First-principles data

Compound; Symmetry; Theory; Density of states within about 0.4 eV of the Fermi level [states/eV per atom]
AlNi2Ge; P4/mmm, No. 123; AM05; 0.367